| Formula | Symmetry | Theory | Mean atomic volume [Å3/atom] |
|---|---|---|---|
| B2IrMn | Amm2, no. 38 | r2SCAN | 10 |